Relaxed structures from a DFT study of N on Si's site near the interface of pseudomorphic Si0.75Ge0.25 on Si(001)

They can include metastable forms and reference structures, such as a clean host or a free molecule. Learned potentials proposed many of the starting structures, and made any amorphous part.

A periodic cell (Ge60NSi419, net moment 1 μB), relaxed in HSE06:
480
Lattice="12.174 12.174 0 -12.174 12.174 0 0 0 32.9198" pbc="T T T"
Si -0.61 1.85 0.695
Ge -1.83 5.467 0.718
Si 1.831 6.679 0.709
Si -6.702 7.921 0.708
Si 5.47 7.924 0.706
Ge -3.051 9.13 0.714
Ge 9.122 9.133 0.715
Ge 0.633 10.303 0.69
Si -7.9 11.559 0.718
Si 4.272 11.562 0.716
Si -4.257 12.769 0.687
Si 7.916 12.77 0.689
Si -0.608 14.025 0.692
Si -9.135 15.201 0.712
Si 3.039 15.201 0.713
Si -5.493 16.459 0.689
Si 6.682 16.458 0.691
Ge -1.829 17.646 0.715
Si 1.83 18.853 0.709
Ge 0.631 22.477 0.693
Ge 0.013 0.02 2.092
Si -1.206 3.623 2.114
Si 2.407 4.843 2.062
Si -6.064 6.105 2.058
Si 6.108 6.106 2.055
Si -2.419 7.303 2.124
Si 1.235 8.472 2.11
Si -7.312 9.731 2.093
Si 4.859 9.734 2.089
Si -3.7 10.973 2.089
Si 8.472 10.976 2.092
Ge 0.018 12.194 2.089
Si -8.513 13.383 2.082
Si 3.662 13.384 2.085
Ge -4.862 14.613 2.083
Ge 7.313 14.614 2.089
Si -1.203 15.802 2.107
Si 2.406 17.018 2.063
Si -2.421 19.48 2.124
Si 1.232 20.645 2.112
Ge 4.252 5.489 3.441
Si -4.256 6.7 3.443
Ge 4.252 17.662 3.442
Si -4.261 18.879 3.441
Si -3.008 3.016 3.494
Si 0.605 4.267 3.466
Si -0.586 7.884 3.481
Si 3.045 9.128 3.469
Si -5.494 10.339 3.47
Si 6.672 10.347 3.467
Ge -1.863 11.558 3.5
Ge 10.306 11.563 3.508
Si -10.307 12.776 3.471
Si 1.869 12.776 3.475
Si -6.701 13.96 3.464
Si 5.472 13.962 3.469
Si -3.007 15.196 3.48
Si 0.603 16.443 3.465
Si -0.591 20.061 3.485
Si 3.043 21.299 3.469
Si 3.615 7.311 4.845
Si -4.863 8.502 4.804
Si 7.297 8.509 4.796
Si -1.192 9.697 4.834
Si -9.706 10.963 4.825
Si 2.474 10.964 4.831
Si -6.08 12.165 4.841
Si 6.092 12.168 4.849
Si 3.614 19.483 4.847
Si -1.2 21.876 4.841
Ge 1.21 2.424 4.877
Ge -3.633 4.871 4.867
Si 0.011 6.068 4.864
Si -2.447 13.409 4.896
Si 9.718 13.404 4.92
Ge 1.211 14.602 4.877
Ge -7.303 15.789 4.881
Ge 4.872 15.792 4.886
Ge -3.639 17.045 4.858
Si 0.003 18.242 4.865
Si 1.83 6.67 6.233
Ge -6.686 7.867 6.212
Ge 5.484 7.872 6.213
Ge -3.014 9.055 6.225
Ge 0.627 10.354 6.231
Si -7.909 11.599 6.199
Si 4.268 11.606 6.211
Si -4.278 12.798 6.223
Si 1.824 18.844 6.23
Ge -3.04 21.243 6.218
Ge 0.623 22.536 6.234
Si -0.636 1.817 6.291
Si 3.032 3.036 6.292
Si -1.778 5.452 6.268
Si 7.884 12.789 6.252
Si -0.639 13.991 6.281
Si 3.032 15.214 6.296
Si -5.463 16.413 6.269
Si 6.714 16.413 6.275
Si -1.793 17.629 6.265
Si 2.437 4.865 7.632
Si 1.217 8.484 7.593
Ge -7.288 9.771 7.602
Ge 4.888 9.775 7.612
Ge -3.622 10.96 7.618
Si 0.009 12.191 7.648
Si -8.517 13.378 7.617
Si 3.662 13.39 7.63
Si -4.862 14.595 7.617
Si 7.31 14.601 7.635
Si 2.43 17.043 7.636
Si -6.094 18.21 7.633
Si 6.091 18.212 7.638
Si -2.46 19.409 7.636
Si 1.206 20.658 7.586
Si 0.002 0.019 7.663
Si -1.203 3.645 7.661
Si -2.414 7.225 7.658
Ge 8.526 10.943 7.658
Si -1.219 15.815 7.653
Si 0.633 4.257 9.025
Si 4.268 5.423 8.999
Si -4.253 6.631 8.988
Ge 3.01 9.137 9.008
Si -5.454 10.335 9.002
Si -1.782 11.554 9.028
Si 10.377 11.563 9.046
Si -10.331 12.795 9.005
Si 1.84 12.795 8.998
Si -6.689 13.996 8.963
Si 5.483 14.013 8.993
Si -3.054 15.187 9.009
Si 9.135 15.193 9.009
Si 0.612 16.432 9.013
Si 4.268 17.604 8.999
Si -4.28 18.802 8.994
Ge -0.622 20.079 9.012
Ge 3.005 21.299 9.001
Ge -0.565 7.877 9.061
Si 6.695 10.302 9.061
Si 1.275 2.451 10.379
Si -3.663 4.833 10.37
Ge 3.661 7.258 10.408
Ge -4.85 8.487 10.384
Si -1.203 9.745 10.426
Si -9.808 10.962 10.374
Si 2.382 10.979 10.384
Ge -6.053 12.178 10.374
Ge 6.124 12.187 10.396
Si -2.43 13.365 10.366
Si 9.744 13.383 10.386
Si 1.262 14.619 10.366
Si -7.295 15.776 10.363
Si 4.881 15.807 10.394
Si -3.705 17 10.37
Si 0.015 18.24 10.397
Ge 3.657 19.428 10.416
Si -1.238 21.915 10.428
Si 0.113 6.038 10.474
Ge 7.267 8.424 10.463
Ge -0.576 13.956 11.75
Ge -1.874 17.671 11.744
Ge -0.562 1.797 11.758
Ge -1.822 5.502 11.751
Si -6.672 7.855 11.799
Si -3.026 9.146 11.785
Si 9.113 9.138 11.799
Si 0.624 10.322 11.784
Ge -7.955 11.542 11.75
Ge 4.227 11.56 11.778
Si -4.209 12.772 11.777
Si 7.963 12.798 11.801
Si -9.091 15.215 11.772
Si 3.055 15.219 11.767
Si -5.509 16.394 11.761
Si 6.707 16.423 11.762
Si 1.8 18.835 11.801
Si 0.594 22.5 11.775
Si 1.937 6.612 11.914
Si 5.429 7.75 11.911
Si -2.463 7.33 13.15
Si 1.265 8.506 13.144
Si -8.552 13.379 13.127
Si -4.843 14.592 13.105
Si 7.375 14.639 13.137
Si 1.192 20.675 13.132
Ge -1.092 3.693 13.194
Ge -7.309 9.688 13.185
Ge 4.872 9.685 13.204
Si -3.641 10.955 13.154
Si 8.525 10.961 13.164
Si 0.024 12.122 13.172
Si 3.631 13.411 13.158
Ge -1.22 15.822 13.178
Si 2.45 17.03 13.154
Si 6.104 18.226 13.165
Si -2.593 19.466 13.155
Si 0.013 24.298 13.167
Si 2.822 4.837 13.295
Si 5.817 5.82 13.295
N 4.419 5.027 14.18
Si -3.005 3.101 14.539
Si 0.831 4.301 14.539
Si -4.263 6.708 14.531
Ge -0.607 7.944 14.52
Si -5.454 10.364 14.543
Si -1.818 11.552 14.519
Si 10.351 11.554 14.52
Si -10.339 12.743 14.51
Si 1.835 12.761 14.527
Ge -6.702 14.014 14.497
Ge 5.508 14.014 14.529
Si -3.093 15.242 14.53
Si 0.644 16.434 14.524
Si 4.266 17.65 14.529
Si -4.436 18.807 14.537
Ge -0.697 20.095 14.509
Si 3.01 9.132 14.581
Si 6.726 10.351 14.56
Si 2.989 21.266 14.551
Si -7.37 16.059 15.568
Ge 1.23 2.412 15.916
Si -3.647 4.898 15.909
Ge 0.049 6.076 15.935
Si -4.864 8.534 15.9
Si 7.289 8.51 15.906
Si -1.227 9.774 15.927
Si -9.749 10.94 15.895
Si 2.426 10.968 15.923
Si -6.099 12.168 15.91
Si 6.087 12.154 15.927
Ge -2.461 13.397 15.905
Ge 9.724 13.401 15.909
Ge 1.227 14.602 15.924
Si 4.879 15.859 15.924
Si -3.668 17.063 15.902
Ge 0.007 18.248 15.928
Si 3.652 19.468 15.905
Si -1.244 21.942 15.924
Si 3.61 7.43 16.042
Si -5.581 16.518 17.138
Si 3.117 3.171 17.156
Si -0.618 1.836 17.313
Si -1.836 5.475 17.29
Si -6.697 7.933 17.259
Si 5.482 7.967 17.307
Si -3.05 9.144 17.276
Si 9.113 9.128 17.272
Si 0.597 10.378 17.286
Si -7.928 11.575 17.254
Si 4.252 11.576 17.28
Si -4.311 12.787 17.291
Si 7.881 12.779 17.303
Si -0.626 14.013 17.313
Si 3.077 15.239 17.301
Si 6.704 16.459 17.275
Si -1.86 17.647 17.291
Si 1.856 18.882 17.303
Si 0.599 22.534 17.268
Si 1.835 6.744 17.358
Si -8.491 13.473 18.549
Si 0.001 0.007 18.643
Si 2.448 4.886 18.639
Si -6.088 6.11 18.634
Si 6.074 6.11 18.618
Si -2.434 7.319 18.638
Si -7.312 9.757 18.627
Si -3.67 10.967 18.644
Si 8.511 10.954 18.646
Si 3.659 13.403 18.649
Si 7.296 14.625 18.642
Si -4.949 14.671 18.553
Si -2.441 19.486 18.639
Si 1.218 20.714 18.637
Si -1.226 3.663 18.658
Si 1.2 8.573 18.677
Si 4.864 9.778 18.668
Si -0.011 12.19 18.658
Si -1.241 15.839 18.654
Si 2.438 17.053 18.658
Si -10.322 12.838 19.944
Si 0.615 4.276 19.995
Si 4.265 5.497 20.001
Si -4.263 6.712 19.998
Si -0.626 7.937 20.018
Si -9.132 9.153 19.996
Si 3.039 9.158 20.021
Si -5.491 10.356 20
Si 6.694 10.37 20.024
Si -1.845 11.578 20.005
Si 10.345 11.569 19.999
Si 1.824 12.8 20.006
Si -6.705 14.026 19.976
Si 5.479 14.016 20.012
Si -3.106 15.244 19.957
Si 9.121 15.224 20.01
Si 0.597 16.448 20.004
Si 4.265 17.67 20.007
Si -4.273 18.88 19.991
Si -0.61 20.096 19.994
Si -9.728 11.002 21.328
Si -6.094 12.196 21.343
Si -2.473 13.419 21.334
Si 1.219 2.449 21.35
Si -3.658 4.882 21.362
Si 0.001 6.102 21.359
Si 3.649 7.319 21.364
Si -4.877 8.533 21.363
Si 7.296 8.53 21.363
Si -1.237 9.759 21.376
Si 2.431 10.981 21.377
Si 6.089 12.196 21.379
Si 9.735 13.395 21.363
Si 1.208 14.624 21.363
Si -7.308 15.841 21.356
Si 4.867 15.842 21.369
Si -3.668 17.057 21.352
Si -0.004 18.275 21.362
Si 3.649 19.498 21.36
Si -1.219 21.921 21.358
Si -0.607 1.835 22.714
Si 3.04 3.058 22.717
Si -1.827 5.488 22.718
Si 1.823 6.71 22.724
Si -6.7 7.925 22.724
Si 5.474 7.924 22.727
Si -3.057 9.143 22.733
Si 9.128 9.137 22.72
Si 0.598 10.365 22.727
Si -7.915 11.587 22.711
Si 4.259 11.584 22.733
Si -4.275 12.795 22.716
Si 7.916 12.794 22.735
Si -0.635 14.018 22.703
Si 3.036 15.233 22.723
Si -5.485 16.445 22.722
Si 6.694 16.446 22.728
Si -1.835 17.661 22.713
Si 1.823 18.885 22.72
Si 0.617 22.549 22.698
Si -0.001 0.011 24.077
Si -1.218 3.66 24.078
Si 2.431 4.881 24.081
Si -6.091 6.098 24.086
Si 6.082 6.096 24.084
Si -2.438 7.312 24.082
Si 1.211 8.536 24.084
Si -7.308 9.757 24.075
Si 4.867 9.751 24.086
Si -3.664 10.973 24.085
Si 8.521 10.962 24.086
Si -0.019 12.195 24.076
Si -8.526 13.406 24.078
Si 3.646 13.409 24.088
Si -4.876 14.618 24.081
Si 7.305 14.62 24.09
Si -1.226 15.838 24.078
Si 2.43 17.059 24.083
Si -2.439 19.485 24.079
Si 1.218 20.72 24.069
Si -3.041 3.05 25.446
Si 0.606 4.27 25.443
Si 4.257 5.485 25.444
Si -4.262 6.701 25.445
Si -0.613 7.921 25.445
Si -9.132 9.145 25.437
Si 3.039 9.142 25.443
Si -5.487 10.359 25.445
Si 6.694 10.354 25.446
Si -1.835 11.578 25.445
Si 10.349 11.572 25.443
Si -10.35 12.794 25.44
Si 1.813 12.798 25.439
Si -6.701 14.008 25.442
Si 5.476 14.01 25.446
Si -3.049 15.224 25.442
Si 0.603 16.446 25.44
Si 4.257 17.661 25.444
Si -4.262 18.874 25.443
Si -0.608 20.1 25.434
Si 1.215 2.444 26.805
Si -3.655 4.873 26.807
Si -0.004 6.094 26.806
Si 3.648 7.313 26.801
Si -4.871 8.529 26.802
Si 7.304 8.526 26.804
Si -1.222 9.749 26.804
Si -9.741 10.968 26.801
Si 2.428 10.97 26.799
Si -6.095 12.182 26.806
Si 6.082 12.18 26.805
Si -2.44 13.401 26.81
Si 9.739 13.397 26.808
Si 1.213 14.622 26.805
Si -7.308 15.832 26.804
Si 4.867 15.834 26.805
Si -3.657 17.046 26.805
Si -0.003 18.273 26.8
Si 3.649 19.49 26.798
Si -1.218 21.92 26.803
Si -0.607 1.833 28.17
Si 3.043 3.049 28.166
Si -1.829 5.479 28.167
Si 1.825 6.702 28.164
Si -6.697 7.915 28.159
Si 5.477 7.914 28.16
Si -3.046 9.138 28.166
Si 9.13 9.136 28.166
Si 0.607 10.354 28.163
Si -7.918 11.572 28.169
Si 4.255 11.572 28.165
Si -4.268 12.788 28.167
Si 7.909 12.786 28.166
Si -0.61 14.009 28.169
Si 3.043 15.224 28.165
Si -5.484 16.436 28.167
Si 6.692 16.436 28.168
Si -1.829 17.654 28.163
Si 1.826 18.878 28.161
Si 0.611 22.527 28.163
Si 0.005 0.004 29.526
Si -1.219 3.656 29.536
Si 2.435 4.876 29.525
Si 6.077 6.087 29.524
Si -2.442 7.305 29.522
Si 1.219 8.528 29.525
Si -7.303 9.738 29.519
Si 4.87 9.739 29.517
Si -3.655 10.963 29.529
Si 8.52 10.962 29.528
Si 0.004 12.18 29.524
Si -8.524 13.398 29.532
Si 3.651 13.399 29.53
Si -4.877 14.609 29.532
Si 7.298 14.608 29.53
Si -1.219 15.833 29.534
Si 2.436 17.052 29.524
Si 6.078 18.261 29.524
Si -2.441 19.478 29.521
Si 1.221 20.702 29.525
Si 0.616 4.264 30.89
Si 4.255 5.48 30.896
Si -4.272 6.696 30.881
Si -0.61 7.907 30.875
Si -9.119 9.125 30.887
Si 3.054 9.125 30.885
Si -5.484 10.349 30.886
Si 6.69 10.351 30.885
Si -1.822 11.574 30.883
Si 10.352 11.574 30.884
Si -10.346 12.782 30.894
Si 1.828 12.784 30.891
Si -6.701 14.001 30.901
Si 5.474 14.002 30.9
Si -3.049 15.214 30.89
Si 9.124 15.213 30.891
Si 0.617 16.439 30.889
Si 4.256 17.654 30.897
Si -4.272 18.871 30.88
Si -0.61 20.082 30.874
Si -3.68 4.865 32.237
Si 0.019 6.095 32.245
Si -4.899 8.514 32.241
Si 7.274 8.515 32.239
Si -1.22 9.734 32.218
Si -9.697 10.958 32.241
Si 2.477 10.96 32.237
Si -3.679 17.041 32.236
Si 0.02 18.271 32.243
Si -1.22 21.908 32.218
Si 1.22 2.436 32.255
Si 3.65 7.303 32.265
Si -6.087 12.169 32.258
Si 6.087 12.171 32.258
Si -2.43 13.392 32.257
Si 9.743 13.391 32.259
Si 1.221 14.611 32.253
Si -7.318 15.827 32.263
Si 4.857 15.827 32.264
Si 3.65 19.477 32.267

A periodic cell (Ge60NSi419, charge -1), relaxed in HSE06:
480
Lattice="12.174 12.174 0 -12.174 12.174 0 0 0 32.9198" pbc="T T T"
Si -0.61 1.849 0.695
Ge -1.829 5.466 0.718
Si 1.832 6.677 0.709
Si -6.702 7.92 0.707
Si 5.471 7.922 0.705
Ge -3.05 9.128 0.714
Ge 9.122 9.132 0.715
Ge 0.634 10.301 0.689
Si -7.9 11.557 0.719
Si 4.273 11.56 0.715
Si -4.257 12.767 0.687
Si 7.916 12.769 0.689
Si -0.607 14.023 0.692
Si -9.135 15.199 0.712
Si 3.039 15.199 0.712
Si -5.493 16.458 0.689
Si 6.682 16.457 0.691
Ge -1.829 17.644 0.715
Si 1.831 18.851 0.709
Ge 0.631 22.475 0.693
Ge 0.013 0.018 2.092
Si -1.205 3.622 2.115
Si 2.407 4.842 2.062
Si -6.063 6.103 2.058
Si -2.418 7.301 2.124
Si 1.235 8.47 2.11
Si -7.311 9.728 2.093
Si 4.86 9.733 2.089
Si -3.699 10.971 2.089
Si 8.472 10.975 2.092
Ge 0.019 12.192 2.089
Si -8.512 13.381 2.082
Si 3.664 13.382 2.084
Ge -4.861 14.611 2.083
Ge 7.313 14.612 2.089
Si -1.202 15.799 2.107
Si 2.407 17.016 2.063
Si -6.065 18.279 2.055
Si -2.421 19.478 2.123
Si 1.232 20.643 2.112
Ge 4.253 5.485 3.442
Si -4.256 6.697 3.444
Ge 4.253 17.659 3.443
Si -4.26 18.877 3.441
Si -3.008 3.013 3.494
Si 0.606 4.264 3.466
Si -0.585 7.881 3.481
Si 3.046 9.125 3.47
Si -5.493 10.335 3.469
Si 6.672 10.344 3.467
Ge -1.861 11.555 3.5
Ge 10.307 11.56 3.508
Si -10.306 12.773 3.471
Si 1.872 12.772 3.474
Si -6.7 13.957 3.464
Si 5.473 13.959 3.47
Si -3.005 15.193 3.48
Si 0.605 16.439 3.465
Si -0.591 20.057 3.484
Si 3.044 21.295 3.469
Si 3.616 7.308 4.846
Si -4.861 8.499 4.806
Si 7.298 8.507 4.797
Si -1.191 9.694 4.835
Si -9.705 10.958 4.824
Si 2.476 10.961 4.832
Si -6.078 12.16 4.841
Si 3.616 19.48 4.848
Si -1.201 21.871 4.838
Ge 1.21 2.421 4.877
Ge -3.633 4.868 4.869
Si 0.012 6.065 4.865
Si 6.093 12.165 4.85
Si -2.445 13.405 4.896
Si 9.718 13.401 4.92
Ge 1.215 14.597 4.877
Ge -7.302 15.785 4.882
Ge 4.873 15.789 4.888
Ge -3.638 17.042 4.858
Si 0.004 18.239 4.865
Si 1.831 6.666 6.234
Ge -6.684 7.863 6.213
Ge 5.484 7.869 6.215
Ge -3.013 9.051 6.227
Ge 0.63 10.35 6.232
Si -7.908 11.593 6.197
Si 4.269 11.602 6.213
Si -4.274 12.792 6.222
Si 1.826 18.839 6.231
Ge -3.039 21.24 6.219
Ge 0.623 22.528 6.231
Si -0.635 1.813 6.291
Si 3.033 3.031 6.292
Si -1.777 5.449 6.269
Si 7.885 12.786 6.254
Si -0.634 13.984 6.279
Si 3.034 15.21 6.299
Si -5.461 16.409 6.269
Si 6.714 16.408 6.279
Si -1.791 17.625 6.266
Si 2.438 4.86 7.633
Si 1.22 8.48 7.596
Ge -7.286 9.767 7.604
Ge 4.888 9.771 7.616
Ge -3.618 10.955 7.622
Si -8.516 13.37 7.614
Si 3.664 13.385 7.633
Si -4.858 14.588 7.614
Si 7.31 14.595 7.64
Si -1.212 15.808 7.648
Si 2.432 17.038 7.638
Si -6.092 18.205 7.633
Si 6.093 18.208 7.641
Si -2.46 19.406 7.636
Si 1.207 20.653 7.587
Si 0 0.01 7.659
Si -1.202 3.641 7.662
Si -2.411 7.222 7.66
Ge 8.526 10.94 7.661
Si 0.012 12.187 7.651
Si 0.634 4.253 9.026
Si 4.269 5.418 8.999
Si -4.25 6.627 8.991
Ge 3.011 9.133 9.014
Si -5.452 10.331 9.004
Si -1.776 11.546 9.034
Si 10.377 11.56 9.049
Si -10.333 12.782 8.997
Si 1.842 12.789 9.004
Si -6.687 13.989 8.958
Si 5.484 14.004 9
Si -3.043 15.176 9
Si 9.136 15.189 9.012
Si 0.613 16.428 9.016
Si 4.27 17.599 9.002
Si -4.278 18.799 8.995
Ge -0.622 20.075 9.013
Ge 3.007 21.294 9.002
Ge -0.562 7.872 9.064
Si 6.696 10.297 9.065
Si 1.272 2.434 10.366
Si -3.66 4.83 10.374
Ge 3.662 7.252 10.412
Ge -4.846 8.484 10.387
Si -1.193 9.739 10.435
Si -9.806 10.957 10.374
Si 2.384 10.974 10.393
Ge -6.051 12.174 10.375
Ge 6.118 12.177 10.408
Si -2.426 13.359 10.367
Si 9.744 13.38 10.391
Si 1.263 14.615 10.369
Si -7.292 15.766 10.357
Si 4.882 15.801 10.398
Si -3.691 16.988 10.355
Si 0.015 18.237 10.401
Ge 3.659 19.423 10.419
Si -1.24 21.911 10.431
Si 0.12 6.036 10.479
Ge 7.262 8.418 10.468
Si -5.491 16.381 11.738
Ge -1.876 17.669 11.747
Ge -0.561 1.798 11.761
Ge -1.817 5.499 11.755
Si -6.669 7.852 11.801
Si -3.02 9.141 11.789
Si 9.111 9.134 11.802
Si 0.635 10.309 11.802
Ge -7.954 11.539 11.752
Ge 4.226 11.54 11.798
Si -4.206 12.768 11.779
Si 7.962 12.792 11.806
Ge -0.574 13.951 11.755
Si -9.097 15.196 11.751
Si 3.056 15.214 11.771
Si 6.709 16.419 11.765
Si 1.801 18.833 11.803
Si 0.594 22.497 11.777
Si 1.94 6.609 11.923
Si 5.428 7.746 11.92
Si -8.547 13.378 13.127
Si -4.847 14.587 13.104
Si 7.378 14.636 13.141
Si 1.19 20.673 13.135
Ge -1.078 3.698 13.203
Si -2.453 7.329 13.156
Si 1.3 8.506 13.175
Ge -7.308 9.685 13.185
Ge 4.843 9.662 13.237
Si -3.637 10.951 13.155
Si 8.518 10.956 13.17
Si 0.029 12.118 13.176
Si 3.63 13.404 13.163
Ge -1.222 15.819 13.181
Si 2.45 17.027 13.157
Si 6.107 18.223 13.167
Si -2.605 19.461 13.161
Si 0.012 24.296 13.169
Si 2.833 4.812 13.264
Si -6.346 17.966 13.259
N 4.472 4.879 14.037
Si -2.999 3.102 14.539
Si 0.851 4.316 14.541
Si -4.258 6.706 14.532
Ge -0.592 7.936 14.524
Si -5.452 10.361 14.544
Si -1.816 11.549 14.522
Si 10.348 11.553 14.521
Si -10.338 12.746 14.509
Si 1.84 12.748 14.537
Ge -6.705 14.021 14.506
Ge 5.509 14.009 14.532
Si -3.098 15.242 14.53
Si 0.643 16.432 14.527
Si 4.266 17.649 14.53
Si -4.459 18.806 14.536
Ge -0.704 20.094 14.509
Si 6.718 10.337 14.564
Si 2.988 21.266 14.552
Si 3.033 9.049 14.672
Si -7.378 16.084 15.549
Ge 1.236 2.42 15.914
Si -3.639 4.899 15.912
Si 3.689 7.179 15.92
Si -4.861 8.532 15.9
Si 7.253 8.498 15.927
Si -1.219 9.77 15.928
Si -9.751 10.942 15.894
Si 2.434 10.942 15.917
Si 6.083 12.146 15.929
Si -6.099 12.167 15.904
Ge -2.462 13.396 15.904
Ge 9.724 13.402 15.91
Ge 1.229 14.597 15.923
Si 4.88 15.858 15.925
Si -3.678 17.065 15.899
Ge 0.003 18.248 15.928
Si 3.652 19.468 15.905
Si -1.253 21.94 15.927
Ge 0.085 6.088 15.96
Si 3.121 3.197 17.149
Si -5.6 16.534 17.13
Si -0.614 1.844 17.31
Si -1.821 5.483 17.286
Si 1.897 6.799 17.338
Si -6.697 7.936 17.258
Si 5.401 7.971 17.284
Si -3.047 9.147 17.275
Si 9.096 9.126 17.268
Si 0.602 10.381 17.291
Si -7.929 11.583 17.253
Si 4.245 11.574 17.285
Si -4.315 12.792 17.29
Si 7.878 12.778 17.301
Si -0.628 14.017 17.314
Si 3.077 15.241 17.302
Si 6.708 16.461 17.274
Si -1.869 17.651 17.288
Si 1.852 18.885 17.302
Si 0.594 22.537 17.265
Si -8.494 13.49 18.538
Si -4.957 14.684 18.543
Si 0 0.013 18.641
Si 2.438 4.918 18.623
Si -6.088 6.112 18.633
Si 6.063 6.14 18.602
Si -2.43 7.322 18.639
Si -7.315 9.762 18.625
Si -3.67 10.972 18.641
Si 8.507 10.955 18.647
Si 3.658 13.405 18.648
Si 7.296 14.626 18.642
Si -2.448 19.491 18.639
Si 1.215 20.718 18.636
Si -1.224 3.669 18.658
Si 1.197 8.571 18.678
Si 4.867 9.777 18.667
Si -0.013 12.193 18.657
Si -1.246 15.844 18.651
Si 2.435 17.056 18.657
Si -10.321 12.847 19.939
Si -3.051 3.053 20.007
Si 0.62 4.286 19.99
Si 4.263 5.502 19.989
Si -4.262 6.716 19.996
Si -0.626 7.947 20.02
Si -9.134 9.157 19.994
Si 3.036 9.168 20.018
Si -5.492 10.36 19.998
Si 6.687 10.378 20.025
Si -1.846 11.583 20.005
Si 10.343 11.573 19.996
Si 1.822 12.803 20.006
Si -6.708 14.033 19.971
Si 5.477 14.019 20.012
Si -3.113 15.249 19.952
Si 0.594 16.451 20.002
Si 4.264 17.674 20.006
Si -4.285 18.885 19.985
Si -0.614 20.099 19.991
Si 1.218 2.458 21.346
Si -9.731 11.009 21.323
Si -6.097 12.202 21.338
Si -2.477 13.425 21.331
Si -7.311 15.85 21.35
Si -3.673 17.064 21.348
Si -3.659 4.886 21.36
Si -0.001 6.108 21.356
Si 3.647 7.324 21.357
Si -4.878 8.537 21.362
Si 7.294 8.536 21.36
Si -1.241 9.763 21.378
Si 2.43 10.984 21.378
Si 6.091 12.201 21.382
Si 9.734 13.399 21.361
Si 1.206 14.627 21.361
Si 4.866 15.846 21.367
Si -0.007 18.279 21.36
Si 3.647 19.502 21.359
Si -1.221 21.925 21.356
Si -0.607 1.84 22.71
Si 3.04 3.063 22.713
Si -1.827 5.493 22.716
Si 1.823 6.715 22.719
Si -6.702 7.929 22.723
Si 5.471 7.928 22.722
Si -3.061 9.149 22.734
Si 9.125 9.141 22.718
Si 0.596 10.37 22.727
Si -7.916 11.592 22.708
Si 4.258 11.59 22.733
Si -4.277 12.8 22.713
Si 7.916 12.801 22.736
Si -0.638 14.022 22.701
Si 3.034 15.237 22.722
Si -5.488 16.449 22.718
Si 6.694 16.45 22.727
Si -1.839 17.664 22.71
Si 1.821 18.889 22.718
Si 0.615 22.554 22.695
Si -0.002 0.016 24.075
Si -1.219 3.664 24.077
Si 2.429 4.886 24.078
Si -6.092 6.102 24.084
Si 6.08 6.101 24.081
Si -2.44 7.316 24.081
Si 1.21 8.539 24.081
Si -7.31 9.762 24.073
Si 4.865 9.754 24.083
Si -3.668 10.978 24.085
Si 8.52 10.966 24.085
Si -0.021 12.199 24.075
Si -8.527 13.411 24.075
Si 3.645 13.413 24.087
Si -4.878 14.623 24.079
Si 7.305 14.626 24.091
Si -1.228 15.842 24.076
Si 2.428 17.062 24.081
Si -2.44 19.489 24.077
Si 1.216 20.724 24.067
Si -3.041 3.055 25.446
Si 0.606 4.273 25.441
Si 4.256 5.489 25.441
Si -4.263 6.705 25.445
Si -0.614 7.924 25.443
Si -9.134 9.148 25.435
Si 3.038 9.145 25.441
Si -5.49 10.363 25.445
Si 6.692 10.357 25.444
Si -1.837 11.581 25.444
Si 10.348 11.576 25.442
Si -10.351 12.797 25.438
Si 1.811 12.802 25.438
Si -6.702 14.012 25.441
Si 5.475 14.013 25.445
Si -3.051 15.226 25.44
Si 0.601 16.449 25.438
Si 4.256 17.664 25.442
Si -4.264 18.877 25.441
Si -0.61 20.103 25.431
Si 1.214 2.447 26.803
Si -3.656 4.877 26.807
Si -0.005 6.097 26.805
Si 3.647 7.316 26.799
Si -4.873 8.533 26.801
Si 7.303 8.529 26.802
Si -1.223 9.751 26.802
Si -9.742 10.971 26.8
Si 2.426 10.973 26.797
Si -6.097 12.186 26.806
Si 6.082 12.183 26.803
Si -2.441 13.404 26.809
Si 9.739 13.4 26.807
Si 1.211 14.625 26.804
Si -7.309 15.836 26.802
Si 4.866 15.837 26.804
Si -3.659 17.049 26.803
Si -0.004 18.276 26.798
Si 3.648 19.493 26.796
Si -1.219 21.923 26.802
Si -0.608 1.835 28.169
Si 3.043 3.051 28.165
Si -1.829 5.481 28.167
Si 1.825 6.704 28.163
Si -6.698 7.917 28.158
Si 5.476 7.915 28.158
Si -3.047 9.139 28.165
Si 9.129 9.138 28.164
Si 0.607 10.356 28.162
Si -7.92 11.574 28.169
Si 4.254 11.574 28.163
Si -4.269 12.789 28.166
Si 7.908 12.788 28.164
Si -0.611 14.011 28.168
Si 3.042 15.226 28.165
Si -5.484 16.437 28.166
Si 6.691 16.438 28.168
Si -1.83 17.656 28.161
Si 1.825 18.88 28.16
Si 0.61 22.529 28.162
Si 0.005 0.005 29.525
Si -1.219 3.657 29.535
Si 2.435 4.878 29.524
Si 6.076 6.088 29.523
Si -2.442 7.307 29.522
Si 1.219 8.53 29.524
Si -7.304 9.74 29.519
Si 4.869 9.741 29.515
Si -3.656 10.965 29.528
Si 8.52 10.964 29.527
Si 0.003 12.181 29.524
Si -8.525 13.4 29.532
Si 3.65 13.4 29.529
Si -4.878 14.611 29.531
Si 7.297 14.609 29.53
Si -1.219 15.834 29.533
Si 2.435 17.053 29.523
Si 6.077 18.263 29.524
Si -2.442 19.479 29.52
Si 1.221 20.704 29.524
Si 0.616 4.264 30.89
Si 4.255 5.48 30.896
Si -4.272 6.697 30.881
Si -0.61 7.908 30.875
Si -9.12 9.125 30.887
Si 3.054 9.125 30.884
Si -5.484 10.349 30.886
Si 6.69 10.351 30.883
Si -1.823 11.574 30.882
Si 10.352 11.574 30.883
Si -10.346 12.783 30.894
Si 1.828 12.784 30.89
Si -6.701 14.001 30.901
Si 5.474 14.002 30.899
Si -3.05 15.215 30.889
Si 9.124 15.213 30.89
Si 0.616 16.44 30.888
Si 4.256 17.654 30.896
Si -4.272 18.871 30.879
Si -0.61 20.082 30.873
Si -3.68 4.865 32.236
Si 0.019 6.095 32.245
Si -4.899 8.514 32.24
Si 7.274 8.515 32.239
Si -1.219 9.734 32.218
Si -9.697 10.958 32.241
Si 2.477 10.959 32.237
Si -3.68 17.04 32.235
Si 0.02 18.271 32.242
Si -1.22 21.908 32.217
Si 1.219 2.436 32.255
Si 3.65 7.303 32.264
Si -6.087 12.169 32.258
Si 6.087 12.17 32.257
Si -2.43 13.391 32.257
Si 9.743 13.391 32.258
Si 1.221 14.611 32.252
Si -7.318 15.827 32.263
Si 4.857 15.827 32.264
Si 3.65 19.477 32.266
